Computed values

According to DFT-r2SCAN, monoclinic As4 Ca4 Ga1 Li1 (P2$_{1}$) has an E$_{form}$ of -1.21 eV atom⁻¹.
According to DFT-r2SCAN, orthorhombic Au2 Ba1 S4 Si1 (I222) has an E$_{form}$ of -1.00 eV atom⁻¹.
According to r2SCAN+rVV10, BiSb (P4/mmm) has an E$_{form}$ of 0.06 eV atom⁻¹.
According to DFT-r2SCAN, orthorhombic B4 Ba3 Be4 O21 Si4 (Pmn2$_{1}$) has an E$_{form}$ of -3.02 eV atom⁻¹.